Within HSE12s, anti-Ruddlesden–Popper Ca4As2O [I4/mmm] is found to have a calculated band gap of 2.0 eV. Within DFT-PBEsol, Ga2AlInO4 [R-3m] (SL with (m, n) = (2, 2)) is found to have a density of states within about 0.4 eV of the Fermi level of 0.077 states/eV per atom. Within MACE-MPA-0 (machine-learned potential), YSeS [Pmmm] (1 + 1 superlattice) is found to have a volume of 24 Å³ per atom. TiWSi2O8 [Imm2] (SL with (m, n) = (1, 1)) was studied in DFT-PBEsol, where its density of states within about 0.4 eV of the Fermi level equals 0.340 states/eV per atom, its spin polarisation near the Fermi level equals 18.15 % and its largest spin moment on one atom equals 0.252 μB. Au3InSb2 [I4/mmm] was studied in DFT-r2SCAN, where its density of states within about 0.4 eV of the Fermi level equals 0.396 states/eV per atom. Sc2AlGaN4 [Pm] (SL with (m, n) = (1, 1)) was studied in AM05, where its hole mass (harmonic mean over directions) equals 1.407 m_e. Co4Pt2Cu3Ni3 [Pmm2] (SL with (m, n) = (1, 1)) was studied in SevenNet-0 (machine-learned potential), where its formation energy equals 0.0 eV per atom. KAgBr2 [P4/mmm] (1 + 1 superlattice) was studied in PET-OMat-S+D3(BJ) (machine-learned potential), where its bulk modulus equals 26 GPa.